DFT results

According to r2SCAN meta-GGA, IrRuCaGe2 (space group I-4m2) has a formation energy of -0.67 eV/atom.